* α-Al2O3 [R-3c], Re on Al's site, charge +2, spin 1, about C1 symmetry, nucleus: Re with 6 O at 1.88 to 2.00 Å, part of the defect and with the most spin: r²SCAN on HSE06 geometries (remark: transition-metal guests' couplings missed their lab check; the orbital term is left out, and may be large) anisotropic ¹⁸⁷Re hyperfine constant b (A∥ = a + 2b) 98.2 MHz